Q: What does vdW-DF give for hexagonal AlZr (space group P-6m2)?
A: The density of states within about 0.2 eV of the Fermi level is 1.133 states/eV per atom and the mean Fermi velocity is 3.500 10⁵ m/s.

Task: estimate the MACE-MPA-0 (machine-learned potential) result for a neutral Sb-on-Al antisite (SbAl) (site 4 of 4) in trigonal GaAl2Sb3 (space group P3m1) (36-atom cell, chemical potentials of the pure elements).
Answer: defect formation energy 1.08 eV

Task: estimate the PBE result for MnZn (space group Pm-3m).
Answer: density of states within about 0.4 eV of the Fermi level 0.545 states/eV per atom, spin polarisation near the Fermi level -44.65 % and largest spin moment on one atom 2.716 μB
As measured, Mn0.50Zn0.50 (alloy, β1, CsCl type, Pm-3m) has an ordered moment of 3.4 μB (for Mn, canted, total Mn moment, neutron diffraction).

Q: What does r2SCAN give for zinc blende cadmium sulfide?
A: The lattice constant a is 5.878 Å, the density is 4.725 g/cm³, the mean distance to the nearest neighbour is 2.545 Å and the mean distance from S to its 4 nearest neighbours is 2.545 Å.
Experimentally, CdS (F-43m) has a = 5.82 Å (cubic, X-ray diffraction) and a density of 4.82 g/cm³ (cubic).

Task: estimate the WC result for the (10-10) surface of trigonal NbMo2 (space group P-3m1) (3.9 Å thick film).
Answer: work function 4.31 eV

Q: What does r2SCAN give for the (100) surface of orthorhombic PtNiSi2 (space group Pmn2_1) (3.5 Å thick film) (remark: doubtful)?
A: The density of states within about 0.2 eV of the Fermi level is 0.515 states/eV per atom.

Task: estimate the r2SCAN+rVV10 result for the (100) surface of orthorhombic TiNiSi2 (space group Pmn2_1) (5.7 Å thick film).
Answer: density of states within about 0.2 eV of the Fermi level 0.714 states/eV per atom

Q: What does PBE give for a neutral Li-site vacancy (VLi) in hexagonal LiPt (space group P-6m2) (36-atom simulation cell)?
A: The mean outward shift of the defect site's first shell of neighbours is -0.043 Å and the largest shift of a host atom is 0.095 Å.

Task: estimate the PBE result for 4H-silver (space group P6_3/mmc).
Answer: density of states within about 0.4 eV of the Fermi level 0.277 states/eV per atom

Q: What does PBE give for a neutral Ta vacancy in TaNb3Sb4 (space group Pmm2) (32-atom cell)?
A: The calculated gap between filled and empty levels is 0.000 eV.

Q: What does PBE give for Tl3NSe3 (space group R3m)?
A: The energy of formation is 0.10 eV per atom.

Q: What does HSEsol give for a sheet of Bi2Sb2Se3Te3?
A: The calculated band gap is 1.26 eV.